Within transition-state theory on HSE06//r2SCAN+rVV10 with r2SCAN+rVV10's prefactor, a single Mn adatom on uncoated GaAs(110) (remark: the same calculation in r2SCAN+rVV10 missed its lab check on barriers) is found to have a per-path rate constant for hopping in the direction with the second-lowest barrier at 25 °C of 9.7e-09 s⁻¹, a per-path rate constant for hopping in the direction with the second-lowest barrier at 100 °C of 0.00013 s⁻¹, a per-path rate constant for hopping in the direction with the second-lowest barrier at 250 °C of 6.3 s⁻¹ and a per-path rate constant for hopping in the direction with the second-lowest barrier at 400 °C of 2500 s⁻¹. Within transition-state theory on PBEsol with r2SCAN+rVV10's prefactor, a single Cu adatom on one layer of pseudomorphic Ru on Mo(110) (remark: not checked against measurements; probably depends on the cell's size; the added element's arrangement is assumed; the prefactor is assumed, and may be tenfold off) is found to have a per-path rate constant for hopping in the direction with the second-lowest barrier at 25 °C of 380 s⁻¹, a per-path rate constant for hopping in the direction with the second-lowest barrier at 100 °C of 39000 s⁻¹, a per-path rate constant for hopping in the direction with the second-lowest barrier at 250 °C of 7.7e+06 s⁻¹ and a per-path rate constant for hopping in the direction with the second-lowest barrier at 400 °C of 1.4e+08 s⁻¹. a single Ge adatom on uncoated RuAl(110) was studied in transition-state theory on r2SCAN+rVV10 with rev-vdW-DF2's prefactor (remark: this method missed its lab check on barriers; the slab's magnetism may be an artefact), where its per-path rate constant for hopping in the direction with the second-lowest barrier at 25 °C equals 5e-06 s⁻¹, its per-path rate constant for hopping in the direction with the second-lowest barrier at 100 °C equals 0.023 s⁻¹, its per-path rate constant for hopping in the direction with the second-lowest barrier at 250 °C equals 330 s⁻¹ and its per-path rate constant for hopping in the direction with the second-lowest barrier at 400 °C equals 67000 s⁻¹. a single Cr adatom on uncoated GaN(10-10) was studied in transition-state theory on r2SCAN+rVV10 (remark: this method missed its lab check on barriers; a lower site may have been missed; the adatom is metastable, as it's lower once it enters or rearranges the surface; assumes that the spin changes freely along the path), where its per-path rate constant for hopping in the direction with the second-lowest barrier at 25 °C equals 1.9e-08 s⁻¹, its per-path rate constant for hopping in the direction with the second-lowest barrier at 100 °C equals 0.00027 s⁻¹, its per-path rate constant for hopping in the direction with the second-lowest barrier at 250 °C equals 15 s⁻¹ and its per-path rate constant for hopping in the direction with the second-lowest barrier at 400 °C equals 6200 s⁻¹. Within transition-state theory on PBEsol, Cl_1 on W(211) (remark: the same calculation in r2SCAN+rVV10 missed its lab check on barriers) is found to have a per-path rate constant for hopping in the direction with the second-lowest barrier at 25 °C of 0.0012 s⁻¹, a per-path rate constant for hopping in the direction with the second-lowest barrier at 100 °C of 1.6 s⁻¹, a per-path rate constant for hopping in the direction with the second-lowest barrier at 250 °C of 6200 s⁻¹ and a per-path rate constant for hopping in the direction with the second-lowest barrier at 400 °C of 590000 s⁻¹. Within transition-state theory on rev-vdW-DF2 with r2SCAN+rVV10's prefactor, a single Ag adatom on uncoated InAs(110) (remark: the same calculation in r2SCAN+rVV10 missed its lab check on barriers) is found to have a per-path rate constant for hopping in the direction with the second-lowest barrier at 25 °C of 0.095 s⁻¹, a per-path rate constant for hopping in the direction with the second-lowest barrier at 100 °C of 42 s⁻¹, a per-path rate constant for hopping in the direction with the second-lowest barrier at 250 °C of 43000 s⁻¹ and a per-path rate constant for hopping in the direction with the second-lowest barrier at 400 °C of 2e+06 s⁻¹. a single Ge adatom on bare α-quartz SiO2(0001), closed by siloxane bridges was studied in transition-state theory on rev-vdW-DF2 with r2SCAN+rVV10's prefactor (remark: the same calculation in r2SCAN+rVV10 missed its lab check on barriers; the prefactor is assumed, and may be tenfold off), where its per-path rate constant for hopping in the direction with the second-lowest barrier at 25 °C equals 4.4e+09 s⁻¹, its per-path rate constant for hopping in the direction with the second-lowest barrier at 100 °C equals 1.6e+10 s⁻¹ and its per-path rate constant for hopping in the direction with the second-lowest barrier at 250 °C equals 6.9e+10 s⁻¹. Within transition-state theory on r2SCAN+rVV10 with PBEsol's prefactor, Ag_1 on Rh(110) (remark: this method missed its lab check on barriers; the slab's magnetism may be an artefact) is found to have a per-path rate constant for hopping in the direction with the second-lowest barrier at 25 °C of 2.4e-05 s⁻¹, a per-path rate constant for hopping in the direction with the second-lowest barrier at 100 °C of 0.065 s⁻¹, a per-path rate constant for hopping in the direction with the second-lowest barrier at 250 °C of 530 s⁻¹ and a per-path rate constant for hopping in the direction with the second-lowest barrier at 400 °C of 79000 s⁻¹. Within transition-state theory on HSE06//r2SCAN+rVV10 with r2SCAN+rVV10's prefactor, a single Al adatom on bare monoclinic HfO2(-111) (remark: the same calculation in r2SCAN+rVV10 missed its lab check on barriers) is found to have a per-path rate constant for hopping in the direction with the second-lowest barrier at 25 °C of 2.6e-07 s⁻¹, a per-path rate constant for hopping in the direction with the second-lowest barrier at 100 °C of 0.0023 s⁻¹, a per-path rate constant for hopping in the direction with the second-lowest barrier at 250 °C of 73 s⁻¹ and a per-path rate constant for hopping in the direction with the second-lowest barrier at 400 °C of 23000 s⁻¹. Within transition-state theory on rev-vdW-DF2 with r2SCAN+rVV10's prefactor, a single Ga adatom on uncoated InP(110) (remark: the same calculation in r2SCAN+rVV10 missed its lab check on barriers) is found to have a per-path rate constant for hopping in the direction with the second-lowest barrier at 25 °C of 150000 s⁻¹, a per-path rate constant for hopping in the direction with the second-lowest barrier at 100 °C of 3.9e+06 s⁻¹, a per-path rate constant for hopping in the direction with the second-lowest barrier at 250 °C of 1.6e+08 s⁻¹ and a per-path rate constant for hopping in the direction with the second-lowest barrier at 400 °C of 1.3e+09 s⁻¹. one rhodium atom adsorbed on the bare (001) face of β-phase Mo2N was studied in transition-state theory on r2SCAN+rVV10 with rev-vdW-DF2's prefactor (remark: this method missed its lab check on barriers; the slab's magnetism may be an artefact), where its per-path rate constant for hopping in the direction with the second-lowest barrier at 25 °C equals 3.3e-06 s⁻¹, its per-path rate constant for hopping in the direction with the second-lowest barrier at 100 °C equals 0.011 s⁻¹, its per-path rate constant for hopping in the direction with the second-lowest barrier at 250 °C equals 110 s⁻¹ and its per-path rate constant for hopping in the direction with the second-lowest barrier at 400 °C equals 19000 s⁻¹. Zr_1 on Cu(110) was studied in transition-state theory on PBEsol with r2SCAN+rVV10's prefactor (remark: the same calculation in r2SCAN+rVV10 missed its lab check on barriers; the adatom is metastable, as it's lower once it enters or rearranges the surface), where its per-path rate constant for hopping in the direction with the second-lowest barrier at 25 °C equals 1.8e-21 s⁻¹, its per-path rate constant for hopping in the direction with the second-lowest barrier at 100 °C equals 8.8e-15 s⁻¹, its per-path rate constant for hopping in the direction with the second-lowest barrier at 250 °C equals 3.7e-07 s⁻¹ and its per-path rate constant for hopping in the direction with the second-lowest barrier at 400 °C equals 0.0061 s⁻¹.